Calculated properties

cubic gallium(III) antimonide, C substituting for Sb (CSb), defect charge -1, concentration 1e20 cm⁻³, carrier-phonon scattering not included by PBEsol (partly with r2SCAN force constants) + T-matrix and Boltzmann transport (remark: the same calculation in r2SCAN missed its lab check on dopants that give free carriers; the defect's scattering is probably a little low; the host's gap nearly or wholly closes in this functional) => lattice thermal conductivity κL at 200 K 25.5 W/(m·K), lattice thermal conductivity κL at 400 K 14.0 W/(m·K), lattice thermal conductivity κL at 600 K 9.27 W/(m·K)
amorphous 10:1:1 indium-gallium-zinc oxide, O atom (bonded to 2 In and 1 Ga; 2.97 Å from the defect) at interstitial H (charge -1; as H on metal; nearest metals In at 1.9 Å, In at 2.3 Å, In at 2.9 Å, Ga at 3.1 Å and Ga at 3.4 Å) by r²SCAN (remark: such values missed their lab check; a learned potential made the glass; usually not the lowest form at this charge) => electric quadrupole coupling constant C_Q of the O-17 nucleus 6.32 MHz, asymmetry parameter of the nuclear quadrupole interaction 0.18
underdense amorphous InGaZnO4 of density 5.53 g/cm³, Ga atom (bonded to 4 O at 1.82 to 1.90 Å) (the higher in coupling of 2 such), undefected host, quenched structure no. 7 by r2SCAN with semicore states (remark: such values missed their lab check; a learned potential made the glass) => C_Q(⁷¹Ga) -20.3 MHz
wurtzite polymorph of AlN, stress-free, uniform polarization reversal through the layered hexagonal structure by DFT-LDA (remark: not checked against measurements) => polarization switching barrier 194.1 meV per formula unit
β-trisilicon tetranitride, O–Al defect pair (O_i–Al_Si), charge 0, spin 1/2, about C1 symmetry, nucleus: Si with 4 N at 1.70 to 1.78 Å, 2.43 Å from the atom with the most spin by HSE (remark: the isotropic part lacks core polarization) => ²⁹Si A-tensor principal component of least magnitude 1.49 MHz, ²⁹Si principal hyperfine coupling constant (intermediate in magnitude) 3.16 MHz, largest-magnitude principal value of the ²⁹Si hyperfine tensor 3.49 MHz
hydroxylated monoclinic HfO2 (-111) facet with 2.3 terminal OH and 2.3 μ-OH groups per nm², Zr atom (bonded to 4 N, and to 2 O of the surface) of intact adsorbed Zr(NMe2)4, at a coverage of 0.76/nm² by PBEsol ΔSCF on r2SCAN+rVV10 geometries (remark: not checked against measurements; at best metastable, as a reacted form is lower; less sure for a transition metal in a compound) => core-level Zr 3d5/2 binding-energy shift (relative to Zr bonded to 4 N in gaseous Zr(NMe2)4) 0.77 eV
amorphous In2O3, In atom (neighbours O at 2.14, 2.15, 2.17, 2.20 and 2.20 Å; nearest metal In at 3.12 Å; 2.14 Å from the defect) at an O vacancy (charge +2; the missing O was bonded to 3 In; nearest metals In at 2.1 Å, In at 2.5 Å, In at 3.3 Å, In at 3.4 Å and In at 3.5 Å) by HSE06 ΔSCF on r2SCAN geometries (remark: not checked against measurements; a learned potential made the glass; includes a lasting rearrangement of the glass; without the cell's charged background, about 0.2 eV higher per unit of positive charge) => In 3d chemical shift in binding energy, referenced to the average of all In sites in the defect-free film 0.77 eV
non-polar orthorhombic Hf0.5Zr0.5O2 (space group Pbcn) doped with 3.12 cat.% Ge, zero pressure, one Zr16Hf15GeO64 SQS by HSE06 on r2SCAN+rVV10 geometries (remark: not checked against measurements) => calculated bandgap (counting any defect levels) 5.80 eV